crystal  symmetry  system  method  result
HoCuPb  P63mc  -  DFT (PBEsol)  lattice parameter a 4.550 angstrom; unit-cell parameter c 7.368 angstrom; density 10.95 g/cm³; ⟨dNN⟩ 2.788 angstrom; minimum atomic pair distance r_min 2.706 angstrom
Ag2O3  Fdd2, no. 43  W dopant on an Ag site (WAg), 1 in 12  r2SCAN meta-GGA  lattice parameter a 10.63 angstrom; b lattice parameter 13.11 angstrom; unit-cell parameter c 3.645 angstrom; ⟨d⟩ from the doped site to its 4 NNs 1.919 angstrom; volumetric strain based on volume per atom 1.595 %
VHf2C3  P-3m1, no. 164  -  r2SCAN meta-GGA  lattice parameter a 3.175 angstrom; unit-cell parameter c 7.726 angstrom
CoMnO4  Imma, no. 74  Fe dopant on a Mn site (FeMn), 1 in 4  r2SCAN meta-GGA  lattice parameter a 5.599 angstrom; b lattice parameter 5.657 angstrom; unit-cell parameter c 7.846 angstrom; ⟨d⟩ from the doped site to its 6 NNs 1.857 angstrom; volumetric strain based on volume per atom -0.921 %
K₃NbO₈  I4̄2m  rubidium dopant on a potassium site (8-fold site), 1 in 12  r2SCAN meta-GGA  lattice parameter a 6.838 angstrom; unit-cell parameter c 7.795 angstrom; ⟨d⟩ from the doped site to its 8 NNs 2.811 angstrom; volumetric strain based on volume per atom 1.254 %
HfSHBr  -  Ta dopant on a Hf site (TaHf) in a sheet, 1 in 9  r2SCAN meta-GGA  lattice parameter a 3.509 angstrom; thickness t measured between outermost atomic centres 3.549 angstrom; ⟨d⟩ from the doped site to its 3 NNs 1.987 angstrom; per-atom area change ΔA/A0 -0.748 %
Fe8Au  C2/m  -  DFT (PBEsol)  lattice parameter a 9.008 angstrom; b lattice parameter 8.510 angstrom; unit-cell parameter c 2.962 angstrom; density 9.970 g/cm³; ⟨dNN⟩ 2.416 angstrom; average distance from Au to its 14 nearest neighbors 2.714 angstrom
AgSnCrSe3  Cmcm  -  r2SCAN meta-GGA  lattice parameter a 3.774 angstrom; b lattice parameter 14.62 angstrom; unit-cell parameter c 10.29 angstrom; density 6.031 g/cm³; ⟨dNN⟩ 2.582 angstrom; minimum atomic pair distance r_min 2.534 angstrom
Sr2Pd3InSn4  P-4m2  -  r2SCAN meta-GGA  lattice parameter a 4.547 angstrom; unit-cell parameter c 11.70 angstrom
2H beta-GaSe  -  Mo dopant on a Ga site (MoGa), 1 in 16  r²SCAN+D3(BJ)  lattice parameter a 3.762 angstrom; unit-cell parameter c 16.05 angstrom; ⟨d⟩ from the doped site to its 4 NNs 2.452 angstrom; volumetric strain based on volume per atom 0.002 %
NiCoFe6  R-3m, no. 166  -  r2SCAN meta-GGA  lattice parameter a 4.020 angstrom; unit-cell parameter c 19.72 angstrom
Ir5Fe  P4/mmm, no. 123  Mn dopant on a Fe site (MnFe), 1 in 8  DFT (PBEsol)  lattice parameter a 2.696 angstrom; unit-cell parameter c 11.19 angstrom; ⟨d⟩ from the doped site to its 12 NNs 2.619 angstrom; volumetric strain based on volume per atom 0.047 %